DFT results

When Ba₂SrS₃ (Immm) is calculated with HSE06, the calculated minimum direct energy gap is 3.34 eV and the calculated band-gap energy (incl. SOC) is 3.14 eV.
When InRuO₄ (P2₁/c) is calculated with HSE06, the calculated minimum direct energy gap is 1.90 eV.
When NiCoV₄O₁₂ (P1) is calculated with HSE06, the calculated minimum direct energy gap is 3.26 eV.
We ran r2SCAN+U on InNpO₄ (Cmmm) and found that its calculated minimum direct energy gap is 1.71 eV and its calculated band-gap energy (incl. SOC) is 1.50 eV.
When n = 2 Ruddlesden–Popper Sr₃Ti₂O₇ is calculated with GW (G0W0 from r2SCAN), the calculated minimum direct energy gap is 4.17 eV, the quasiparticle renormalization factor Z at the VBM is 0.74, the renormalisation factor Z at the conduction-band minimum is 0.75, the calculated band-gap energy (incl. SOC) is 3.84 eV and the calculated smallest direct gap including spin–orbit coupling (SOC) is 4.16 eV. In the lab, it shows a band gap of 3.2 eV (layered perovskite).
We ran HSE06 on KZnSbS3 (P21/m) and found that its calculated minimum direct energy gap is 2.70 eV, its calculated band-gap energy (incl. SOC) is 2.51 eV and its calculated smallest direct gap including spin–orbit coupling (SOC) is 2.62 eV.
We ran HSE06 on vacancy-ordered double perovskite Cs₂PdI₆ and found that its calculated minimum direct energy gap is 0.56 eV, its calculated band-gap energy (incl. SOC) is 0.40 eV and its calculated smallest direct gap including spin–orbit coupling (SOC) is 0.64 eV.
We ran HSE06 on TiP₄O₁₂ (C2/c) and found that its calculated minimum direct energy gap is 3.72 eV and its calculated band-gap energy (incl. SOC) is 3.66 eV.
When NaH2As3O9 (P-1) is calculated with HSE06, the calculated minimum direct energy gap is 5.05 eV and the calculated band-gap energy (incl. SOC) is 5.05 eV.
When Rb3NaTe2 (Ibam) is calculated with HSE06, the calculated minimum direct energy gap is 2.66 eV, the calculated band-gap energy (incl. SOC) is 2.45 eV and the calculated smallest direct gap including spin–orbit coupling (SOC) is 2.47 eV.
When Sr₂NiPtO₆ (Cm) is calculated with HSE06, the calculated minimum direct energy gap is 0.85 eV.
We ran HSE06 on CsNpPuCl6 (C2/c) and found that its calculated minimum direct energy gap is 1.43 eV.
We ran HSE06 on BaMo3O10 (P21/c) and found that its calculated minimum direct energy gap is 3.81 eV and its calculated band-gap energy (incl. SOC) is 3.77 eV.
When InGa₄S₇ (Pmn2₁) is calculated with HSE06, the calculated minimum direct energy gap is 1.33 eV.
When KSiBO₄ (P31c) is calculated with HSE06, the calculated minimum direct energy gap is 7.31 eV and the calculated band-gap energy (incl. SOC) is 7.31 eV.
When C₈H₇BrN₄ (Pca2₁) is calculated with HSE06, the calculated minimum direct energy gap is 4.45 eV and the calculated band-gap energy (incl. SOC) is 4.45 eV.
When Sr2FeO3 (Immm) is calculated with HSE06, the calculated minimum direct energy gap is 2.78 eV.
We ran r²SCAN on Li2MgZnCl6 (R3) and found that its calculated minimum direct energy gap is 4.89 eV.
When brannerite-type copper metavanadate (C2/m) is calculated with HSE06, the calculated minimum direct energy gap is 3.35 eV.
When CsTlPbS₂ (C2/m) is calculated with HSE06, the calculated minimum direct energy gap is 2.24 eV, the calculated band-gap energy (incl. SOC) is 1.52 eV and the calculated smallest direct gap including spin–orbit coupling (SOC) is 2.02 eV.
When thallium cadmium fluoride (R3c) is calculated with HSE06, the calculated minimum direct energy gap is 5.15 eV, the calculated band-gap energy (incl. SOC) is 5.01 eV and the calculated smallest direct gap including spin–orbit coupling (SOC) is 5.01 eV.
We ran r2SCAN+rVV10 on K3PS4 (Pnma) and found that its calculated minimum direct energy gap is 3.37 eV.
When ZnC4N4H2S6 (Pbcn) is calculated with HSE06, the calculated minimum direct energy gap is 3.29 eV and the calculated band-gap energy (incl. SOC) is 3.29 eV.
When K₂TlNbO₄ (Fmm2) is calculated with HSE06, the calculated minimum direct energy gap is 4.44 eV, the calculated band-gap energy (incl. SOC) is 3.69 eV and the calculated smallest direct gap including spin–orbit coupling (SOC) is 4.16 eV.